DFT results

We ran r2SCAN+rVV10 on ZnEt2 adsorbed on bare TiN(111), ending in Ti (intact molecule, surface coverage 0.68 nm^-2) (remark: the slab's magnetism is unchecked; the slab's magnetism is probably much exaggerated; at best metastable, as a reacted form is lower in r2SCAN+rVV10) and found that its shortest bond from adsorbate Zn to surface Ti is 2.50 Å, its shortest bond from adsorbate C to surface Ti is 2.41 Å, its shortest bond from adsorbate H to surface Ti is 1.98 Å, its largest change in Zn-C bond length on adsorption is 0.280 Å and its largest change in C-H bond length on adsorption is 0.120 Å.